DFT results

At the EAM (force field) level, Pd7Fe2 (Fmmm) shows a bulk modulus of 194 GPa.